First-principles data

Hole transport in GeF₃ (Fm-3m) was studied in HSE06+SOC, where its Seebeck coefficient at 600 K (doping 1e+18 per cm³) equals 760 μV/K, its Seebeck coefficient at 600 K (doping 1e+19 per cm³) equals 562 μV/K, its Seebeck coefficient at 600 K (doping 1e+20 per cm³) equals 363 μV/K and its Seebeck coefficient at 600 K (doping 1e+21 per cm³) equals 162 μV/K.
Within r2SCAN+SOC, electrons in Ti2Ni2InSb (I-42d) (remark: The undoped crystal's own electrons and holes change the coefficient by 10 μV/K or more up to 10¹⁹ per cm³ at 600 K and up to 10²⁰ at 900 K, and the second set's often at heavier doping and lower temperature too. Those values hang on the gap, and on giving electrons and holes the same relaxation time. HSE06 gives these bands a gap of 0.60 eV) is found to have a Seebeck coefficient at 600 K (doping 1e+18 per cm³) of -233 μV/K, a Seebeck coefficient at 600 K (doping 1e+19 per cm³) of -444 μV/K, a Seebeck coefficient at 600 K (doping 1e+20 per cm³) of -294 μV/K and a Seebeck coefficient at 600 K (doping 1e+21 per cm³) of -118 μV/K.
Within r2SCAN+SOC, holes in B20 RhGe (P213) (remark: The undoped crystal's own electrons and holes change the coefficient by 10 μV/K or more up to 10²¹ per cm³ at 300 K, up to 10²¹ at 600 K and up to 10²¹ at 900 K, and the second set's often at heavier doping and lower temperature too. Those values hang on the overlap, and on giving electrons and holes the same relaxation time. HSE06 gives these bands no gap) is found to have a Seebeck coefficient at 600 K (doping 1e+18 per cm³) of 29 μV/K, a Seebeck coefficient at 600 K (doping 1e+19 per cm³) of 30 μV/K, a Seebeck coefficient at 600 K (doping 1e+20 per cm³) of 33 μV/K and a Seebeck coefficient at 600 K (doping 1e+21 per cm³) of 52 μV/K.
Hole transport in magnesium indium fluoride (MgInF₅) (C2/c) was studied in HSE06+SOC (remark: The holes are so heavy that they may hop rather than move in bands, which the calculation assumes), where its Seebeck coefficient at 600 K (doping 1e+18 per cm³) equals 848 μV/K, its Seebeck coefficient at 600 K (doping 1e+19 per cm³) equals 650 μV/K, its Seebeck coefficient at 600 K (doping 1e+20 per cm³) equals 452 μV/K and its Seebeck coefficient at 600 K (doping 1e+21 per cm³) equals 256 μV/K.